With r2SCAN, we obtain for the (130) surface of Zr3SbN in Cmcm an E<sub>vac</sub> − E<sub>F</sub> of 3.7 eV.

Calculations on the (01-12) facet of Zr<sub>2</sub>Nb<sub>3</sub>Re intermetallic in R-3m, no. 166 with r2SCAN yield an E<sub>vac</sub> − E<sub>F</sub> of 3.6 eV.

With r2SCAN+rVV10, we obtain for the (10-14) facet of bismuth selenide Bi<sub>2</sub>Se in P-3m1, no. 164 an E<sub>vac</sub> − E<sub>F</sub> of 4.0 eV.

Calculations on the (10-10) facet of Nb<sub>2</sub>IrAl<sub>3</sub> intermetallic in P6<sub>3</sub>/mmc, no. 194 with r2SCAN yield an E<sub>vac</sub> − E<sub>F</sub> of 3.9 eV.